Sr3Ge5 [Cmcm]
functional: r²SCAN
E_f: -0.6 eV per atom

AlScZn [P6_3/mmc]
functional: r²SCAN
E_f: -0.5 eV per atom

In3Pt3Sr [P6_3/m]
functional: r²SCAN
E_f: -0.7 eV per atom

Hf2NbPt [P4/mmm]
functional: r²SCAN
E_f: -0.6 eV per atom

AgAl2O6P [C2/c]
functional: r²SCAN
E_f: -2.5 eV per atom

Cl6NiPu [C2/m]
functional: r²SCAN+U+rVV10
E_f: -1.6 eV per atom

Cs4S11Ta2 [Pca2_1]
functional: r²SCAN+rVV10
E_f: -1.1 eV per atom

AlY2Zn16 [R3m]
functional: r²SCAN
E_f: -0.3 eV per atom

V4ZnAsN2 [P-6m2]
functional: r²SCAN
E_f: -0.8 eV per atom

B2NiO6Sr2 [C2/m]
functional: r²SCAN+U
E_f: -2.8 eV per atom

K3TlIn2Br6 [C2/m]
functional: r²SCAN+rVV10
E_f: -1.4 eV per atom

GaMn2Ta [P4/mmm]
functional: r²SCAN
E_f: -0.1 eV per atom